Simulation summary

The (100) facet of In2Ga3Sb5 (Imm2, orthorhombic) (6.7-Å-thick slab) was studied in MACE-MPA-0 (machine-learned potential), where its surface energy equals 0.40 J m⁻².
The (110) surface of AlN (F-43m) (18.6 Å film) was studied in PET-OMAD-S (machine-learned potential), where its surface energy equals 2.34 J m⁻².
Within DFT (PBEsol), the (110) facet of W2MoSi6 (Fmmm, orthorhombic) (3.9-Å-thick slab) is found to have a surface energy of 2.82 J m⁻².
The (010) facet of GeSi2N4 (P21/m, monoclinic) (5.9-Å-thick slab) was studied in DFT-LDA, where its surface energy equals 2.76 J m⁻².
Within SCAN, the (010) facet of Sc3AlN4 (P21/m, monoclinic) (4.6-Å-thick slab) (remark: doubtful: it includes the strain energy of another functional's geometry) is found to have a surface energy of 2.99 J m⁻².
Within RPBE, the (001) surface of FePdSi2 (P21) (14.0 Å film) (remark: doubtful: it includes the strain energy of another functional's geometry) is found to have a surface energy of 1.34 J m⁻².
Within r²SCAN+rVV10, the (010) facet of LiPbOI (C2/m, monoclinic) (8.1-Å-thick slab) (remark: doubtful: it includes the strain energy of another functional's geometry) is found to have a surface energy of 0.34 J m⁻².
Within rSCAN, the (001) surface of HfSiO4 (P21/c) (10.0 Å film) (remark: doubtful: it includes the strain energy of another functional's geometry) is found to have a surface energy of 1.21 J m⁻².
The (001) facet of scheelite-type CaZnF4 (11.0-Å-thick slab) was studied in DFT-LDA (remark: doubtful: it includes the strain energy of another functional's geometry), where its surface energy equals 0.69 J m⁻².
Within DFT (PBE), the (0001) facet of NaMo3S3 (P63/m, hexagonal) (6.6-Å-thick slab) is found to have a surface energy of 0.96 J m⁻².
Within PW91, the (110) facet of TiSiGe (F222, orthorhombic) (8.4-Å-thick slab) (remark: doubtful: it includes the strain energy of another functional's geometry) is found to have a surface energy of 1.81 J m⁻².
The (11-20) facet of sulphur (S) (Pm-3m, cubic) (12.5-Å-thick slab) was studied in PBEsol+D3(BJ) (remark: doubtful: it includes the strain energy of another functional's geometry), where its surface energy equals 0.66 J m⁻².
The (110) facet of MnFe2Co (P4mm, tetragonal) (7.9-Å-thick slab) was studied in MEAM (force field), where its surface energy equals 1.97 J m⁻².
The (001) facet of cubic scandium dodecaboride (3.7-Å-thick slab) was studied in r²SCAN+rVV10 (remark: doubtful: it includes the strain energy of another functional's geometry), where its surface energy equals 4.09 J m⁻².
The (10-10) facet of ScInN2 (R-3m, rhombohedral) (3.8-Å-thick slab) was studied in DFT (PBEsol), where its surface energy equals 1.77 J m⁻².
The (010) facet of rammelsbergite (nickel diarsenide) (Pnnm, orthorhombic) (14.4-Å-thick slab) was studied in DFT (PBE) (remark: doubtful: it includes the strain energy of another functional's geometry), where its surface energy equals 0.92 J m⁻².
The (101) facet of CsMn2P2 (I4/mmm, tetragonal) (3.7-Å-thick slab) was studied in MACE-MPA-0 (machine-learned potential), where its surface energy equals 0.90 J m⁻².
Within DFT (PBE), the (010) facet of InGaAl2P4 (Cm, monoclinic) (5.9-Å-thick slab) (remark: doubtful: it includes the strain energy of another functional's geometry) is found to have a surface energy of 0.81 J m⁻².
The (11-20) facet of ScGa3C3 (P-6m2, hexagonal) (5.1-Å-thick slab) was studied in DFT (PBEsol), where its surface energy equals 0.84 J m⁻².
Experimentally, Co (Fm-3m) has a mean surface energy of 1.95 J/m² (solid at melting point). The (001) surface of Co (Fm-3m) (6.9 Å film) was studied in MEAM (force field), where its surface energy equals 2.27 J m⁻².
The (010) facet of AuCuIn8 (C222, orthorhombic) (12.2-Å-thick slab) was studied in PET-OMAD-S (machine-learned potential), where its surface energy equals 0.48 J m⁻².
The (100) facet of LiLaBi2 (P4/nmm, tetragonal) (4.5-Å-thick slab) was studied in PET-OMat-S (machine-learned potential), where its surface energy equals 0.62 J m⁻².
The (11-20) facet of Co3Si2 (P-6m2, hexagonal) (7.5-Å-thick slab) was studied in DFT-LDA (remark: doubtful: it includes the strain energy of another functional's geometry), where its surface energy equals 2.29 J m⁻².
Within r2SCAN meta-GGA, the (10-10) facet of MgGdGa (P-62m, hexagonal) (18.8-Å-thick slab) (remark: doubtful: it includes the strain energy of another functional's geometry) is found to have a surface energy of 1.27 J m⁻².